1. NaPrTe2 in Fd-3m, No. 227: r2SCAN+rVV10 (remark: 4f moments left out) magnetic moment 0.00 Bohr magnetons per atom